crystal  system  method  remark  result
HfCl4 adsorbed on hydroxylated monoclinic ZrO2(001), with 7.5 bridging OH per nm²  coverage 0.93 per nm², intact  RPBE-D3//r²SCAN+rVV10  not checked against measurements  adsorption energy (negative if bound) -1.97 eV
clean Cu(111)  AlCl3 adsorbed on a full inhibitor layer of butanethiol (bound by BuSH → C4H9S* + ½ H2; 6.1 per nm²), lateral cell area: 1.48 nm²  r²SCAN+rVV10  not checked against measurements  molecular adsorption energy (negative if bound) -0.41 eV
solid Ga(dmap)2(Me)  molecular crystal, space group P-1, 2 formula units per primitive cell  rev-vdW-DF2  this method missed its lab check on differences between like compounds; melting and decomposition are ignored; this method overstates metal-organics' vapor pressures, on average over tenfold; this functional's sublimation energies depend on the pseudopotentials  log10 of the vapor pressure in Pa (25 °C) -1.4; log10 of the vapor pressure in Pa (50 °C) 0.0; log10 of the vapor pressure in Pa (100 °C) 2.3; log10 of the vapor pressure in Pa (150 °C) 3.9; sublimation temperature at a vapor pressure of 1 Torr 370 K
gaseous InCl3(py)⁺  doublet, cation of: trichloro(pyridine)indium  ωB97X-D3(BJ)  -  zero-point energy 2.598 eV
crystalline InGaZnO4 (R3m) at a substitutional W doping level of 3.1×10²¹/cm³ (In-site fraction 25%)  crystal with separate Ga and Zn layers, neutral dopants in a periodic supercell, undoped r2SCAN lattice parameters, without SOC  HSE06 on r²SCAN geometries  not checked against measurements; dopant states pin the Fermi level, so the carrier count is an estimate  Fermi level above the conduction band edge (undoped host with as many electrons in rigid bands) 0.218 eV; density of states at the Fermi level (undoped host with as many electrons in rigid bands) 4.5e+20 per eV per cm³
substitutional nitrogen impurity (N_O) in amorphous In-Ga-Zn-O of composition In:Ga:Zn = 3:2:1  O site with d(O–Zn) = 2.01 Å and d(O–In) = 2.04, 2.10 Å in the defect-free cell  HSE06 (relaxed in HSE06)  a learned potential made the glass; not checked against measurements, and a related check on crystals missed; the RPA puts such levels lower in energy; one site in one model  transition level below conduction band (+1/-1) 0.81 eV
amorphous oxide of In and Zn in the atomic ratio 1:5  O atom (bonded to 1 In and 4 Zn at 1.97 to 2.29 Å), pristine, quenched model 2  r2SCAN  such values missed their lab check; a learned potential made the glass  quadrupole coupling C_Q of ¹⁷O -1.68 MHz; field-gradient asymmetry η 0.85
aqueous equilibrium [MoO3(OH)]⁻ + C6H6O2 ⇌ [MoO2(C6H4O2)(OH)(H2O)]⁻  ligand, in any protonation state: catecholate  DLPNO-CCSD(T)/CBS//B3LYP-D4 plus ωB97M-V/SMD solvation with no outer waters  not checked against measurements, and ωB97M-V/SMD's mean absolute error on binding constants is 8.1 log units  log10 of the equilibrium constant at 25 °C 0.3
antipolar orthorhombic (Pbca) HfO2 with Nb on 12.5% of the cation sites and N on 6.25% of the anion sites  stress-free, one quasi-random Hf28Nb4O60N4 cell  LDA  not checked against measurements  energy relative to the polar Pca21 phase -4.5 meV per formula unit
heavily silicon-doped ZnO (P63mc, 6.25% of the zinc replaced, 2.6×10²¹ dopant atoms/cm³)  periodic neutral impurities, r2SCAN lattice of the undoped host, spin-orbit coupling neglected  LAK on r²SCAN geometries  not checked against measurements  band velocity relative to the undoped band's (corrected for the array's band folding, at the Fermi surface) 0.96; spectral weight kept by the unfolded band (at the Fermi surface) 74 %; share of the band on Si (at the Fermi surface) 2.0 %; share of the band on the replaced atom before doping (at the Fermi surface) 2.6 %
the gas-phase dissociative electron attachment e⁻ + MoO2(NH2) → MoO(NH2) + O⁻  -  r²SCAN-D4//ωB97X-D3(BJ)  not checked against measurements  thermochemical threshold energy at 0 K 5.30 eV
NaCl-type MgO–BeO superlattice with (110) orientation  repeat unit of 2 then 1 cation planes, zero applied stress, space group P21/m, axes a ≤ b of the pseudocubic cell  LDA  not checked against measurements  lattice constant a 4.064 Å; lattice constant b 4.064 Å; lattice constant c 4.256 Å; volume per formula unit 17.53 Å³; largest deviation of a cell angle from 90° 2.3 degrees
gas-phase dissociation GaMe2⁻ → GaMe + CH3⁻  -  ωB97M-V//ωB97X-D3(BJ)  not checked against measurements  dissociation energy at 0 K 2.29 eV
germanium (100)-(2×1) surface with one OH group and one hydrogen atom per dimer and the groups lined up on one side of the row  band of the antisymmetric C-H stretch of CH3 bonded to N (the 3rd highest in wavenumber of 3 such; 4 modes per cell) at the reacting site after the step O-H* + Hf(NEtMe)4 → O-Hf(NEtMe)3* + HNEtMe, lateral cell size 1.3 nm²  r²SCAN+rVV10  the product may have lower forms  harmonic wavenumber (intensity-weighted mean) 2989 cm-1; anharmonic wavenumber (Morse estimate) 2858 cm-1; harmonic wavenumber with D in place of H 2214 cm-1
an isolated pair of neutral Rb and Xe atoms  lowest electronic state found, relative to the separate atoms  scalar-relativistic r²SCAN  not checked against measurements  interaction energy (0.3 Å apart) 11563.7 eV; interaction energy (0.35 Å apart) 7908.8 eV; interaction energy (0.4 Å apart) 5439.1 eV; interaction energy (0.45 Å apart) 3873.2 eV; interaction energy (0.5 Å apart) 2863.6 eV; interaction energy (0.6 Å apart) 1675.5 eV
the aqueous cleavage of the Si-C bond of SiF3-CH3 (a cluster model of a low-k organosilicate) by water (helped by ethylenediamine)  3 further explicit waters, etchant at 1 mol/L, associative path  LC-ωPBE-D3(BJ)/SMD//B3LYP-D4  this method missed its lab check  Gibbs energy barrier at 25 °C (largest rise from the reactants or any minimum reached first) 141.7 kJ/mol; log10 of the Eyring rate per bond in s⁻¹ (25 °C, 1 mol/L of etchant) -12.0
a Ga dangling bond (backed by two As and one O) near the interface of Al2O3 on Ga-terminated GaAs(001)  0.8 Å into the GaAs from interface 1, the upper cation-terminated (001) face of GaAs against Al2O3, total charge 0, reaction: Ga• + H2O → Ga-OH + H  HSE06  one path at one site in one model; the released atom ends up bonded, not free; an end point may not be fully relaxed; more than one step, with one saddle converged; the products have a lower arrangement; not checked against measurements  reverse barrier 0.37 eV
gas-phase dissociative ionization e⁻ + HfCpBr3 → HfBr3 + Cp⁺ + 2 e⁻  -  B2GP-PLYP-D3(BJ)//ωB97X-D3(BJ)  not checked against measurements  thermochemical threshold energy at 0 K 12.93 eV
one Cr atom on suspended single-layer 1H-WSe2 with two adjacent Se2 double vacancies, each an empty column  -  HSE06+rVV10 on r²SCAN+rVV10 geometries  the same calculation in r2SCAN+rVV10 missed its lab check  binding energy (at its deepest site, against the free atom, positive if bound) 2.92 eV; energy relative to the free atom (at the transition state for passing through) -1.02 eV; energy relative to an adatom on the pristine sheet (at its deepest site) -2.17 eV; energy relative to an adatom on the pristine sheet (at the transition state for passing through) -0.27 eV
the bcc Mo(110) / 7.1 S atoms per nm² / bcc Mo(110) junction  listed from the bottom up, close-packed rows parallel  PBEsol  the same calculation in r2SCAN missed its lab check; an idealized interface; the parted faces rebuild  work of separation (at the weakest cut) 3.36 J/m²
near-interfacial V_O defect containing 2 added F atoms, a-HfO2 on a-InGa3Zn2O8  2.0 Å into the a-HfO2 from interface 1  HSE06  one site in one model; includes a wider rearrangement of the stack; a lower structure may be missing; not checked against measurements  binding energy (positive if bound) relative to 2 free F atoms (charge +2 before and after) 5.31 eV; binding energy (positive if bound) relative to 2 free F atoms (Fermi level at the VBM of amorphous InGa3Zn2O8) 5.31 eV; binding energy (positive if bound) relative to 2 free F atoms (Fermi level at mid-gap of amorphous InGa3Zn2O8) 5.31 eV; binding energy (positive if bound) relative to 2 free F atoms (Fermi level at the CBM of amorphous InGa3Zn2O8) 7.54 eV
reaction Ru(CH2CHCHCH2)(PhEt)* → Ru(CH2CHCHCH2)* + PhEt* on Ru(0001) precovered with 10.1 H per nm²  1.59 nm² cell, PhEt: ethylbenzene  RPBE//rev-vdW-DF2  the barrier may be far too high, as the path may not begin at the reactant's lowest pose; the search may have missed a lower arrangement of the layer; the clean surface was searched harder than the layer  energy of the transition state less that on the clean surface, both relative to the gas 0.92 eV
second intermediate that forms as the NH2O⁻ ion splits the Si–N bond of an aqueous SiF3-NHSiH3 cluster used to model Si3N4  3 further explicit waters, etchant at 1 mol/L, associative path; at this point: adduct  ωB97M-V/SMD//B3LYP-D4  -  Si-N Wiberg bond order (bond to the leaving group) 0.74; intrinsic atomic orbital charge on the central Si 1.95 e; intrinsic atomic orbital charge on the leaving N -1.19 e; Si-O Wiberg bond order (new bond) 0.64
a-InGaZnO (In:Ga:Zn = 2:2:1)  Ga atom (bonded to 4 O; 2.77 Å from the defect) at interstitial H (charge +1; as a hydroxyl; nearest metals Zn at 2.5 Å, Zn at 2.7 Å, Ga at 2.8 Å, In at 2.8 Å and In at 2.9 Å)  r2SCAN  such values missed their lab check; a learned potential made the glass  quadrupole coupling C_Q of ⁷¹Ga 17.8 MHz; field-gradient asymmetry η 0.32